r²SCAN predicts that the N-terminated rock-salt TiN(111) / bcc Mo(110) junction (listed from the bottom up, matched at 9:10 surface cells, strained by up to 0.7%, close-packed rows parallel) (remark: this method missed its lab check; an idealized interface) has a W_adh for TiN (bottom)/Mo (top) of 4.62 J m⁻².